Calculated properties

According to HSE06, interstitial O near the interface of amorphous ZrO2 on amorphous Al2O3 (4.4 Å into the amorphous ZrO2 from interface 2, bonded to 2 O + 1 Zr at charge +2, bonded to 3 Zr at charge -2) (remark: one site in one model; the glass itself may hold the carrier; this method missed its lab check) has a thermodynamic charge-state transition energy (+2/+1) measured from the valence band top of amorphous ZrO$_2$ of 0.41 eV, a thermodynamic transition level (+2/+1), energy below the conduction band minimum of amorphous ZrO$_2$ of 4.65 eV, a thermodynamic charge-state transition energy (+2/+1) measured from the valence band top of amorphous Al$_2$O$_3$ of 0.03 eV and a thermodynamic transition level (+2/+1), energy below the conduction band minimum of amorphous Al$_2$O$_3$ of 5.41 eV.